DFT results

Formula & Case & Functional & Remark & Initial-state chemical shift of the Ga 1s binding energy from its mean in the defect-free film [eV] & Initial-state Ga 1s core-level shift (CLS) from the same atom's binding energy in the pristine structure [eV] \\
\hline
non-crystalline InGaZnO$_{4}$ & Ga atom (bonded to 3 O and 1 H; to 4 O without the defect; 1.71 Å from the defect) at an O vacancy holding one H (charge -1; as H on metal; the missing O was bonded to 1 Ga and 2 Zn; nearest metals Ga at 1.8 Å, Zn at 2.1 Å, In at 2.5 Å, Zn at 3.0 Å and Zn at 3.4 Å) & r2SCAN & not checked against measurements; a learned potential made the glass; metals trap two of the electrons, and in HSE06 such forms are almost never as stable as charge +1; includes a lasting rearrangement of the glass; without the cell's charged background, about 0.2 eV higher per unit of positive charge; with the core hole its sign may differ & 0.24 & 0.38 \\